| Crystal | Space group | Method | Result |
|---|---|---|---|
| RhLa2Si3 | Fmmm | r2SCAN meta-GGA | field gradient Vzz (Rh) 17.2 ×10²¹ V/m²; field gradient's asymmetry (Rh) 0.08 |
| ZnAgRuLa2 | P21/m | r2SCAN meta-GGA | mean Bader charge (La) 1.21 e; mean Bader charge (Ru) -1.29 e; mean Bader charge (Ag) -0.98 e; mean Bader charge (Zn) -0.15 e |
| Ca7In3O2 | Cmmm | r2SCAN meta-GGA | formation energy -1.4 eV/atom |
| CePt4In | F-43m | r2SCAN meta-GGA | bulk modulus 178 GPa |